Computed values

rev-vdW-DF2 gives the reaction CH2NH* → CH2N* + H* on Co/Si-terminated CoSi2(110) a nitrogen-hydrogen distance in the activated complex (bond being broken) of 1.54 Å, an imaginary frequency of the transition state (magnitude, rigid slab) of 834 1/cm, a Q_ads^TS (Bader, net) of -1.17 e and a ZPE correction to the forward barrier of -0.19 eV.
rev-vdW-DF2 predicts that NH₃(ads) → NH₂(ads) + H(ads) on Al-terminated D023-ZrAl₃(110) has a nitrogen-hydrogen distance in the activated complex (bond being broken) of 1.55 Å, an imaginary frequency of the transition state (magnitude, rigid slab) of 1023 1/cm, a Q_ads^TS (Bader, net) of -0.99 e and a ZPE correction to the forward barrier of -0.25 eV.
rev-vdW-DF2 gives the reaction Hf(CH3O)(MeCp)2(CH3)(NH3)* → Hf(CH3O)(MeCp)2(CH3)(NH2)* + H* on Hf/N-terminated HfN(100) (remark: the barrier may be too low, as DFT didn't follow the whole path; the barrier may be far too high, as the path may not begin at the reactant's lowest pose) a nitrogen-hydrogen distance in the activated complex (bond being broken) of 1.46 Å, an imaginary frequency of the transition state (magnitude, rigid slab) of 819 1/cm, a Q_ads^TS (Bader, net) of -0.72 e and a ZPE correction to the forward barrier of -0.02 eV.
rev-vdW-DF2 gives the surface reaction NH₃_ads → NH₂_ads + H_ads on Rh(111) with 11.9 × 10¹⁴ cm⁻² of preadsorbed O (surface cell area 1.01 nm²) a nitrogen-hydrogen distance in the activated complex (bond being broken) of 1.82 Å, an imaginary frequency of the transition state (magnitude, rigid slab) of 442 1/cm, a Q_ads^TS (Bader, net) of -0.08 e and a ZPE correction to the forward barrier of -0.28 eV.